{"compound": "Ba3 O2 S1", "space_group": "I4/mmm", "method": "DFT-LDA", "electron band mass [m_e]": 0.41}
{"compound": "8H-ZnS", "system": "+2% biaxial strain in the (0001) plane", "method": "DFT (PBEsol)", "electron band mass [m_e]": 0.16, "lab value": "unstrained ZnS (phase not stated): electron mass = 0.28 m_e (300 K)"}